First-principles data

Calculations on ScInO3 in P63cm with hybrid DFT (HSE06) yield a formation energy from the elements of -2.56 eV atom⁻¹.
With Boltzmann equation in r2SCAN+U, with Mn's mass set to 24.3, we obtain for magnesium manganese fluoride (Mg2MnF6) in P4_2/mnm, No. 136 (temperature: 300, mass of: Mn, mass: 24.3) an average phonon linewidth-to-frequency ratio at 300 K from the r2SCAN+U Boltzmann transport equation with the mass of one element modified of 1.76 %, a κ_C/(κ_P + κ_C) at T = 300 K (phonon BTE, r2SCAN+U, mass substitution on one element) of 8.58 %, a τ_4ph⁻¹/τ_tot⁻¹ of heat-carrying modes (300 K, BTE, r²SCAN+U, modified mass for one element) of 10.0 % and a Λ_50 at 300 K (phonon BTE, r2SCAN+U, mass of one element changed) of 14.1 nm.
Calculations on a (201)-oriented surface of Ag2GeTeS2 in Cc, No. 9 with DFT (r2SCAN) yield a surface energy σ of 0.30 J m⁻².
Calculations on a (101)-oriented surface of Hg3Se2S in Cc, No. 9 with DFT (r2SCAN) yield a surface energy σ of 0.21 J m⁻².
With hybrid DFT (HSE06), we obtain for M-DyTaO4 (remark: 4f moments left out) a net magnetization of 0.00 μB per atom.
Calculations on a (101)-oriented surface of MnP-type PtGe in Pnma, No. 62 with r2SCAN+rVV10 yield a surface energy σ of 1.43 J m⁻².
Calculations on zinc beryllium selenide (ZnBe3Se4) in P-43m, No. 215 with DD-r2SCANH with spin-orbit coupling yield an offset of the lowest direct gap above the band gap computed with DD-r²SCANH of 0.00 eV.
Calculations on NdP3O9 in C222_1, No. 20 with r2SCAN+rVV10 (remark: 4f moments left out) yield a net magnetization of 0.00 μB per atom.